First-principles data

a-InGaZnO4, reaction Ga-O + NH3 → Ga-NH2 + H-O of one molecule with one Ga-O bond, initial state, molecule next to a typical 1.84 Å bond, attacked Ga [4 O], leaving O [2 Ga, 1 Zn, 115° and 122° to the bond]
functional: r2SCAN+rVV10
remark: a learned potential made the glass; other bonds change too
d(Ga–O) between the attacked and leaving atoms: 1.84 Å
r(Ga_attacked–N_molecule): 2.99 Å
internuclear distance r from the transferred H to the N of the attacking molecule: 1.03 Å
internuclear distance r from the migrating H to the leaving-group O: 4.20 Å